Simulation summary

Formula & Symmetry & System & Functional & Remark & Result \\
\hline
amorphous InGaZnO$_{4}$ (a-InGaZnO$_{4}$) & - & In atom (neighbours O at 2.08, 2.19, 2.21, 2.22 and 2.42 Å; nearest metal Zn at 2.95 Å; 2.14 Å from the defect) with the most spin in its sphere at an O vacancy (charge +1; the missing O was bonded to 1 In and 3 Zn; nearest metals Zn at 1.9 Å, Zn at 2.1 Å, In at 2.1 Å, Zn at 2.5 Å and Ga at 3.3 Å) & r2SCAN meta-GGA & a learned potential made the glass; it may ionize in a larger cell; this form is never the stable one in HSE06 & N$_{s}$↑ − N$_{s}$↓ in the atom's PAW sphere 0.074 electrons; α minus β p-electron population in the atom's PAW sphere 0.039 electrons; d-projected spin population within the atomic PAW sphere 0.006 electrons \\
W & Im-3m & interstitial P, under 1 bar each of PH3 and H2, if no compound forms & PBEsol on rescaled r²SCAN geometries & not checked against measurements & log10 of the equilibrium concentration of dissolved P in atoms per host atom at 100 °C -72.8; log10 of the equilibrium concentration of dissolved P in atoms per host atom at 400 °C -40.0; log10 of the equilibrium concentration of dissolved P in atoms per host atom at 800 °C -24.7 \\
Si-N cleavage reaction in silicon nitride wet etching by aqueous HF$_{2}$⁻ (model cluster Si(OH)$_{3}$-NH$_{2}$) & - & with 3 extra explicit water molecules and 1 M etchant, via an associative route & ωB97M-V/SMD//B3LYP-D4 & this method missed its lab check; ωB97M-V's Si-N barriers are far below those from measured etch rates & ΔG‡ at 25 °C (maximum rise in G from the reactants or any prior minimum) 30.6 kJ mol⁻¹; log10(k$_{Eyring}$/s⁻¹) per bond at 25 °C with 1 mol/L etchant 7.4; common logarithm of the per-bond second-order rate constant k$_{2}$ in L mol⁻¹ s⁻¹ (Eyring theory, 25 °C, infinite dilution) 7.4 \\
GaAs & - & Sc substitutional on Ga, zero net charge & r2SCAN meta-GGA & - & isotropic on-site force constant of Sc 10.2 eV/Å² \\